Computed values

* TiNbFe4Sn2 in P4/mmm: r2SCAN cell volume per atom 14.7 Å^3/atom
* NaNbTe2 in No. 166: r2SCAN shear modulus G 20 GPa, modulus of elasticity in tension 51 GPa
* orthorhombic Mg$_2$Pt$_2$H(0 0 1) surface in #64: PBEsol work function φ 4.31 eV
* trigonal Rh(CO$_2$)(CO$_3$) in #143: r2SCAN+rVV10 ρ 3.29 g/cm^3, energy above the lowest-energy combination of other phases 52 meV atom⁻¹, cohesive energy 5.62 eV per atom
* Ba2SrTi2S6 in I4/mmm: HSE06 maximum on-site magnetic moment 0.75 μ_B, spontaneous magnetization 0.00 T, E(lowest non-FM order) − E(FM) -22 meV per magnetic atom
* NiAu2As2 in P2/m: r2SCAN+rVV10 ρ 11.96 g/cm^3, energy above the lowest-energy combination of other phases 31 meV atom⁻¹, cohesive energy 3.88 eV per atom, density of states at the Fermi level 0.33 per eV per atom
* hexagonal K$_2$CoP in #187: a learned potential, on a structure that the potential relaxed and DFT didn't V$_{MLIP}$ (MLIP-relaxed geometry, not DFT-relaxed) 29.49 Å^3/atom, E$_f$ (MLIP energy and geometry, not DFT-relaxed) -0.147 eV per atom, ΔE$_{MLIP}$ vs. competing phases (MLIP-relaxed, not DFT-relaxed) 220 meV atom⁻¹
* Mg5Te4S in P21/m: HSE06 calculated minimum direct band gap 2.05 eV, calculated fundamental gap including spin–orbit effects 1.76 eV
* orthorhombic ordered Ge$_{0.4}$Si$_{0.6}$Se in #62: r2SCAN+rVV10 E$_f$ -0.07 eV per atom
* orthorhombic GaGeSb in #74, start: HSE06: G0W0 from HSE06 with spin-orbit coupling G0W0 class margin 0.65 eV, E$_{inv}$ (G0W0, negative for inverted bands) -1.16 eV, persistent inversion energy in the single-shot GW approximation -0.65 eV
* tetragonal Ti$_2$NbSn(2 1 2) surface in #131: r2SCAN work function φ 3.85 eV
* monoclinic Ba$_2$Sc$_2$Se$_5$ in #12: r2SCAN ρ 4.99 g/cm^3, energy above the lowest-energy combination of other phases 79 meV atom⁻¹, cohesive energy 4.86 eV per atom
* orthorhombic Fe$_2$PdAl$_3$ in #47: r2SCAN cell volume per atom 13.1 Å^3/atom
* rhombohedral Sm$_2$O$_3$ in #167: r2SCANh (remark: 4f levels left out) calculated band gap 5.26 eV [lab value: Sm2O3 (phase not stated): band gap 5.0 eV]
* cubic Cu$_{22}$BeAl$_4$ in #216: r2SCAN E$_f$ -0.07 eV per atom
* trigonal V$_2$Mn$_3$Al in #164: LDA (remark: the magnetic order is undecided) maximum on-site magnetic moment 0.83 μ_B, spontaneous magnetization 0.25 T, absolute value of the spin polarization at E$_F$ 21 %, E(lowest non-FM order) − E(FM) 1 meV per magnetic atom
* Zr2VAl3 in P63/mmc: r2SCAN maximum on-site magnetic moment 2.11 μ_B, spontaneous magnetization 0.00 T, absolute value of the spin polarization at E$_F$ 0.00 %, E(lowest non-FM order) − E(FM) -220 meV per magnetic atom
* monoclinic Co$_3$Se$_4$ in #11: r2SCAN calculated band gap 0.00 eV
* trigonal YRh$_3$In$_2$ in #164: the RPA on the bulk modulus (on r2SCAN's orbitals) bulk modulus in the random-phase approximation 145 GPa
* orthorhombic Fe$_2$Al$_5$Ge$_3$ in #38: r2SCAN cell volume per atom 16.5 Å^3/atom
* triclinic La$_4$AsO$_2$ in #1: r2SCAN+rVV10 cell volume per atom 23.8 Å^3/atom
* V3AlBi in No. 139: r2SCAN+rVV10 ρ 7.51 g/cm^3, energy above the lowest-energy combination of other phases 173 meV atom⁻¹, cohesive energy 4.26 eV per atom, density of states at the Fermi level 0.68 per eV per atom
* BiSbS in P4/nmm: r2SCAN+rVV10 ρ 7.79 g/cm^3, energy above the lowest-energy combination of other phases 194 meV atom⁻¹, cohesive energy 2.87 eV per atom, density of states at the Fermi level 0.34 per eV per atom
* OsVO4 in I41md: HSE06 HSE06 mean altermagnetic band splitting 0.102 eV
* trigonal CuV$_2$S$_4$ in #164, no spin: r2SCAN E$_f$ -0.82 eV per atom
* rhombohedral ZnPdF$_6$ in #148, reaction: release_F2: the RPA on a reaction (on r2SCAN's orbitals) energy required to liberate one F$_2$ molecule at the RPA level 2.40 eV per molecule
* trigonal MnAs$_2$O$_6$(21$\bar{3}$1) surface in #162: r2SCAN γ$_{surf}$ 1.14 J m-2
* orthorhombic RuOs$_2$O$_6$ in #58: r2SCAN bulk modulus B 283 GPa
* orthorhombic BeSi$_2$O$_5$ in #39: r2SCAN+rVV10 magnetization M 0.00 Bohr magnetons per atom
* Mg2HfAs in P-3m1: r2SCAN+rVV10 E$_f$ -0.29 eV per atom
* hexagonal Fr$_2$Te in #194: r2SCAN+rVV10 magnetization M 0.00 Bohr magnetons per atom
* hexagonal PtGa$_2$ in #189: r2SCAN E$_f$ -0.46 eV per atom